r2SCAN ΔSCF on HSE06 geometries gives a Si atom (bonded to 3 N at 1.73 to 1.77 Å and 1 Si at 2.38 Å; 1.4 Å from the defect's centre; 5.7 Å into the amorphous Si3N4 from the interface at the N face (000-1) of GaN) at an N vacancy (charge +1; 5.3 Å into the amorphous Si3N4 from the interface at the N face (000-1) of GaN) in a stack of Si3N4 on the polar faces of GaN (remark: atoms' shifts narrowly missed their lab check; one small model of the interface; includes a wider rearrangement of the stack; atoms move off their sites; a bond of the stack has broken; the frozen core made Si's shifts 12% too large in test molecules) a ΔEB(Si 2p) referenced to the average line position inside the a-Si3N4 layer without the defect of -0.66 eV.
PBEsol ΔSCF on HSE06 geometries gives a Si atom (bonded to 4 O at 1.56 to 1.76 Å; 3.8 Å from the defect's centre; 0.3 Å into the amorphous Al2O3 from the interface) at an O vacancy with added 2 H (charge +4; 2.4 Å into the amorphous Al2O3 from the interface) in a stack of amorphous Al2O3 on amorphous SiO2 (remark: atoms' shifts narrowly missed their lab check; one small model of the interface; includes a wider rearrangement of the stack; an unsure alignment; atoms move off their sites; the passivant doesn't stay bonded at the defect; the frozen core made Si's shifts 12% too large in test molecules; includes this model's interface dipole) a ΔEB(Si 2p) referenced to the average line position inside the a-SiO2 layer without the defect of 1.52 eV, a Si 2p initial-state shift with respect to the average binding energy in the interior of the amorphous SiO2 without the defect of 1.76 eV and a final-state term in ΔEB(Si 2p), taking the interior mean of the defect-free amorphous SiO2 as zero of -0.24 eV.
HSE06 ΔSCF gives a Si atom (bonded to 2 N at 1.79 to 1.82 Å, 1 Si at 2.33 Å and 1 Ga at 2.40 Å; 1.1 Å from the defect's centre; 1.6 Å into the amorphous Si3N4 from the interface at the metal face (0001) of Al0.25Ga0.75N) at an N vacancy (charge -1; 1.2 Å into the amorphous Si3N4 from the interface at the metal face (0001) of Al0.25Ga0.75N) in a stack of Si3N4 on polar Al0.25Ga0.75N surfaces (remark: atoms' shifts narrowly missed their lab check; one small model of the interface; the frozen core made Si's shifts 12% too large in test molecules) a ΔEB(Si 2p) referenced to the average line position inside the a-Si3N4 layer without the defect of -2.12 eV.
r2SCAN ΔSCF on HSE06 geometries gives a Si atom (bonded to 3 O at 1.54 to 1.57 Å; 2.4 Å from the defect's centre; 2.3 Å into the amorphous SiO2 from the interface at the Ga face (0001) of GaN) at an O vacancy (charge +2; 0.7 Å into the amorphous SiO2 from the interface at the Ga face (0001) of GaN) in a stack of SiO2 on polar GaN surfaces (remark: atoms' shifts narrowly missed their lab check; one small model of the interface; a final state kept from drawing electrons into an empty level; the frozen core made Si's shifts 12% too large in test molecules) a ΔEB(Si 2p) referenced to the average line position inside the a-SiO2 layer without the defect of 1.73 eV.
PBEsol ΔSCF on r2SCAN geometries predicts that a substitutional S impurity at the N site adjacent to a substitutional Si impurity at the Al site (SN–SiAl) in aluminum nitride (charge 0, atom: Si with 3 N at 1.81 to 1.82 Å, 2 Al at 2.41 to 2.42 Å and 1 S at 2.50 Å, part of the defect) (remark: such values missed their lab check; the frozen core may make Si's shifts 10 to 20% too large) has a Si 2p XPS chemical shift vs. Si on the Al site (q = +1) of -2.25 eV.
r2SCAN ΔSCF on HSE06 geometries gives a Si atom (bonded to 1 O at 1.66 Å and 3 Si at 2.34 to 2.40 Å; 5.3 Å from the defect's centre; 0.7 Å into the Si from the interface) at interstitial H (charge +1; 0.1 Å into the amorphous SiO2 from the interface) in a stack of SiO2 on Si(110) (remark: atoms' shifts narrowly missed their lab check; one small model of the interface; the frozen core made Si's shifts 12% too large in test molecules) a Si 2p core-level shift (CLS) referenced to the same atom in the defect-free cell of 0.24 eV.
HSE06 ΔSCF predicts that a Si atom (bonded to 4 O at 1.59 to 1.62 Å; 3.5 Å from the defect's centre; 1.7 Å into the amorphous SiO2 from the SiO2/Hf0.5Zr0.5O2 interface nearest the channel's lower face) at an O vacancy (charge +2; 0.9 Å into the amorphous Hf0.5Zr0.5O2 from the SiO2/Hf0.5Zr0.5O2 interface nearest the channel's lower face) in a stack of Hf0.5Zr0.5O2/SiO2 on Si(001) (remark: atoms' shifts narrowly missed their lab check; one small model of the interface; includes a wider rearrangement of the stack; atoms move off their sites; the frozen core made Si's shifts 12% too large in test molecules) has a Si 2p core-level shift (CLS) referenced to the same atom in the defect-free cell of -0.12 eV.
HSE06 ΔSCF predicts that a Si atom (bonded to 4 O at 1.60 to 1.65 Å; 3.4 Å from the defect's centre; 2.3 Å into the amorphous SiO2 from the interface) at interstitial H (charge +1; 2.0 Å into the amorphous SiO2 from the interface) in a stack of amorphous Hf0.5Zr0.5O2/amorphous SiO2 heterostructure (remark: atoms' shifts narrowly missed their lab check; one small model of the interface; the frozen core made Si's shifts 12% too large in test molecules; not converged with the cell's size) has a ΔEB(Si 2p) referenced to the average line position inside the a-SiO2 layer without the defect of 0.17 eV.
r2SCAN ΔSCF gives Ge on Y's site next to Si on Y's site in cubic Y2O3 (space group Ia-3) (charge -2, on the Y site with 6 O at 2.25 to 2.33 Å, atom: Si with 3 O at 1.65 to 1.70 Å and 1 Ge at 2.58 Å, part of the defect) (remark: such values missed their lab check; the frozen core may make Si's shifts 10 to 20% too large) a Si 2p XPS chemical shift vs. Si on the Y site (q = +1) of -1.86 eV, an initial-state term of ΔEB(Si 2p) (reference: Si on the Y site, defect charge +1) of -1.27 eV and a final-state relaxation contribution to the Si 2p BE shift (reference: Si on the Y sublattice at charge +1) of -0.59 eV.
PBEsol ΔSCF on HSE06 geometries gives a Si atom (bonded to 4 O at 1.58 to 1.73 Å; 2.6 Å from the defect's centre; 0.7 Å into the amorphous SiO2 from the interface) at an O vacancy (charge +2; 1.9 Å into the amorphous SiO2 from the interface) in a stack of monoclinic HfO2(001)/amorphous SiO2 stack (remark: atoms' shifts narrowly missed their lab check; one small model of the interface; includes a wider rearrangement of the stack; the frozen core made Si's shifts 12% too large in test molecules; not converged with the cell's size) a ΔEB(Si 2p) referenced to the average line position inside the a-SiO2 layer without the defect of -0.23 eV and a Si 2p initial-state shift with respect to the average binding energy in the interior of the amorphous SiO2 without the defect of 0.27 eV.
HSE06 ΔSCF on r2SCAN geometries gives a substitutional Au impurity at the Si site (AuSi) in 4H-silicon carbide (space group P63mc) (4H polytype, charge -3, on the Si site with 4 C at 1.89 to 1.90 Å, atom: Si with 4 C at 1.79 to 1.91 Å, 3.1 Å from the defect) (remark: such values missed their lab check; the frozen core may make Si's shifts 10 to 20% too large) a Si 2p core-level shift relative to the same site in the perfect crystal of -1.46 eV and a Si 2p binding energy minus its site-averaged value in the defect-free lattice of -1.44 eV.
r2SCAN ΔSCF on HSE06 geometries predicts that a Si atom (bonded to 1 B at 2.08 Å and 3 Si at 2.32 to 2.37 Å; bonded to the added B; 1.9 Å into the Si from the interface) at a Si dangling bond (backed by two Si and one O) with B in place of the Si (charge 0; 0.9 Å into the Si from the interface) in a stack of HfO2 layer on the (001) surface of silicon (remark: atoms' shifts narrowly missed their lab check; one small model of the interface; the frozen core made Si's shifts 12% too large in test molecules) has a Si 2p core-level shift (CLS) referenced to the same atom in the defect-free cell of -0.04 eV.
HSE06 ΔSCF gives a Si atom (bonded to 3 O at 1.61 to 1.67 Å and 1 Si at 2.37 Å; 1.1 Å from the defect's centre; 2.1 Å into the amorphous SiO2 from the interface) at an O vacancy (charge -2; 2.0 Å into the amorphous SiO2 from the interface) in a stack of SiO2/4H-SiC(11-20) interface (remark: atoms' shifts narrowly missed their lab check; one small model of the interface; its carriers may lie in a trap of the stack's own; the defect has rebonded away from its first site; the frozen core made Si's shifts 12% too large in test molecules; not converged with the cell's size) a Si 2p core-level shift (CLS) referenced to the same atom in the defect-free cell of -2.74 eV.
HSE06 ΔSCF predicts that a Si atom (bonded to 1 O at 1.61 Å, 1 Br at 2.23 Å and 2 Ge at 2.36 to 2.37 Å; bonded to the added Br; 0.4 Å into the Si0.75Ge0.25 from the Si0.75Ge0.25/SiO2 interface at the channel's lower face) at a Si dangling bond (backed by two Ge and one O) with added Br (charge 0; 0.6 Å into the amorphous SiO2 from the Si0.75Ge0.25/SiO2 interface at the channel's lower face) in a stack of HfO2/SiO2 on strained Si0.75Ge0.25(001) with the in-plane lattice constant of Si (remark: atoms' shifts narrowly missed their lab check; one small model of the interface; the alloy is an ordered stand-in; the frozen core made Si's shifts 12% too large in test molecules) has a Si 2p core-level shift (CLS) referenced to the same atom in the defect-free cell of 0.64 eV.
HSE06 ΔSCF predicts that a Si atom (bonded to 1 H at 1.56 Å and 3 Si at 2.33 to 2.34 Å; bonded to the added H; 7.7 Å into the Si0.75Ge0.25 from the interface) at interstitial H (charge +1; 6.8 Å into the Si0.75Ge0.25 from the interface) in a stack of SiO2/Si0.75Ge0.25(001) strained to Si (remark: atoms' shifts narrowly missed their lab check; one small model of the interface; the alloy is an ordered stand-in; the frozen core made Si's shifts 12% too large in test molecules) has a Si 2p BE shift (reference: mean line position inside defect-free Si0.75Ge0.25) of 0.93 eV.
r2SCAN ΔSCF on HSE06+D3(BJ) geometries predicts that a Si atom (bonded to 3 O at 1.63 to 1.65 Å and 1 Si at 2.43 Å; 1.4 Å from the defect's centre; 7.1 Å into the amorphous SiO2 from the interface) at an O vacancy (charge 0; 7.6 Å into the amorphous SiO2 from the interface) in a stack of 1L MoS2 covered by amorphous SiO2 (remark: atoms' shifts narrowly missed their lab check; one small model of the interface; the frozen core made Si's shifts 12% too large in test molecules) has a ΔEB(Si 2p) referenced to the average line position inside the a-SiO2 layer without the defect of -0.71 eV.
HSE06 ΔSCF predicts that a Si atom (bonded to 2 O at 1.62 to 1.66 Å and 1 N at 1.73 Å; 1.4 Å from the defect's centre; 4.9 Å into the amorphous Si4O5N2 from the other interface) at an O vacancy (charge 0; 4.7 Å into the amorphous Si4O5N2 from the interface) in a stack of Si4O5N2 layer on the (001) surface of silicon (remark: atoms' shifts narrowly missed their lab check; one small model of the interface; the frozen core made Si's shifts 12% too large in test molecules) has a Si 2p core-level shift (CLS) referenced to the same atom in the defect-free cell of -0.77 eV.
PBEsol ΔSCF on HSE06 geometries gives a Si atom (bonded to 4 Si at 2.35 to 2.37 Å; 2.8 Å from the defect's centre; 7.4 Å into the Si0.5Ge0.5 from the Si0.5Ge0.5/SiO2 interface at the channel's upper face) at interstitial H (charge -1; 7.2 Å into the Si0.5Ge0.5 from the Si0.5Ge0.5/SiO2 interface at the channel's upper face) in a stack of HfO2/SiO2 on strained Si0.5Ge0.5(001) with the in-plane lattice constant of Si (remark: atoms' shifts narrowly missed their lab check; one small model of the interface; the alloy is an ordered stand-in; the frozen core made Si's shifts 12% too large in test molecules) a Si 2p core-level shift (CLS) referenced to the same atom in the defect-free cell of -0.22 eV, a Si 2p initial-state shift referenced to the same atom without the defect of -0.21 eV and a final-state term of ΔEB(Si 2p) relative to the same atom in the defect-free model of -0.01 eV.
PBEsol ΔSCF on r2SCAN geometries predicts that a Si atom (bonded to 3 O at 1.61 to 1.71 Å and 1 Si at 2.46 Å; 1.5 Å from the defect's centre; 3.0 Å into the amorphous SiO2 from the electrode's outer plane) at an O vacancy (3.9 Å into the amorphous SiO2 from the electrode's outer plane) in a stack of TiN(001)/a-SiO2/TiN(001) (+1.7 O/nm²) (remark: atoms' shifts narrowly missed their lab check; one small model of the interface; the frozen core made Si's shifts 12% too large in test molecules) has a Si 2p core-level shift (CLS) referenced to the same atom in the defect-free cell of -0.66 eV, a Si 2p initial-state shift referenced to the same atom without the defect of -0.12 eV and a final-state term of ΔEB(Si 2p) relative to the same atom in the defect-free model of -0.54 eV.
r2SCAN ΔSCF on HSE06 geometries gives a Si atom (bonded to 4 Si at 2.34 to 2.60 Å; 2.1 Å from the defect's centre; 7.7 Å into the Si0.5Ge0.5 from the other interface) at a Ge vacancy (charge -2; 7.8 Å into the Si0.5Ge0.5 from the interface) in a stack of Si0.5Ge0.5 grown pseudomorphically on Si(001) (remark: atoms' shifts narrowly missed their lab check; one small model of the interface; the frozen core made Si's shifts 12% too large in test molecules) a Si 2p core-level shift (CLS) referenced to the same atom in the defect-free cell of -0.70 eV.
HSE06 ΔSCF on r2SCAN geometries predicts that Si on La's site next to Zr on La's site in hexagonal La2O3 (space group P-3m1) (charge +2, atom: Si with 4 O at 1.63 to 1.68 Å, part of the defect) (remark: such values missed their lab check; the frozen core may make Si's shifts 10 to 20% too large) has a Si 2p XPS chemical shift vs. Si on the La site (q = +1) of 0.04 eV.
HSE06 ΔSCF on r2SCAN geometries gives Si on Zr's site next to Si on Zr's site in monoclinic ZrO2 (space group P21/c) (charge 0, atom: Si with 6 O at 1.76 to 1.88 Å, part of the defect) (remark: such values missed their lab check; the frozen core may make Si's shifts 10 to 20% too large) a Si 2p XPS chemical shift vs. Si on the Zr site (q = 0) of 0.16 eV.
r2SCAN ΔSCF on HSE06 geometries predicts that a Si atom (bonded to 3 O at 1.63 to 1.66 Å and 1 Si at 2.47 Å; 1.4 Å from the defect's centre; 1.3 Å into the amorphous Si2N2O from the interface) at an O vacancy (charge 0; 0.1 Å into the Si from the interface) in a stack of Si2N2O layer on the (001) surface of silicon (remark: atoms' shifts narrowly missed their lab check; one small model of the interface; the frozen core made Si's shifts 12% too large in test molecules; includes this model's interface dipole) has a binding-energy shift of the Si 2p photoemission line from its mean position in the defect-free Si interior of 3.01 eV.
PBEsol ΔSCF on HSE06 geometries predicts that a Si atom (bonded to 4 Si at 2.30 to 2.48 Å; 3.5 Å from the defect's centre; 2.6 Å into the Si from the interface) at an N dangling bond (backed by two Si) with added H (charge +2; 0.1 Å into the amorphous Si3N4 from the interface) in a stack of Si3N4 on Si(001) (remark: atoms' shifts narrowly missed their lab check; one small model of the interface; includes a wider rearrangement of the stack; the frozen core made Si's shifts 12% too large in test molecules) has a Si 2p core-level shift (CLS) referenced to the same atom in the defect-free cell of 0.53 eV, a Si 2p initial-state shift referenced to the same atom without the defect of 0.80 eV and a final-state term of ΔEB(Si 2p) relative to the same atom in the defect-free model of -0.27 eV.